Q: What does ωB97M-V//r2SCAN+rVV10 give for a neutral Ga atom on Al's site in clean AlAs(001)-c(4×4)β (1.28 nm² cell) (remark: r2SCAN+rVV10 missed its lab check)?
A: The third-layer segregation energy relative to the ninth atomic layer (negative if favorable) is -0.09 eV, the segregation energy from the ninth to the fifth atomic layer (negative if favourable) is 0.00 eV and the E_seg from atomic layer 9 to atomic layer 7 (negative if favourable) is 0.00 eV.